| crystal | space group | functional | result |
|---|---|---|---|
| thortveitite-type Sc$_{2}$Ge$_{2}$O$_{7}$ | - | r2SCAN meta-GGA | elongation ratio of the Wulff shape 1.11; flatness of the Wulff polyhedron 1.348; percentage of total facet area from the dominant form in the equilibrium morphology 42 %; mean surface energy of the equilibrium morphology 1.11 J m-2; ΔE$_{f}$ (5 nm particle) -2.645 eV per atom; particle sphericity from the Wulff construction 0.90 |
| Cu$_{2}$ZnSiS$_{4}$ | Pmn2$_{1}$, no. 31 | HSE06+D3 | ΔE$_{f}$ -0.7 eV per atom |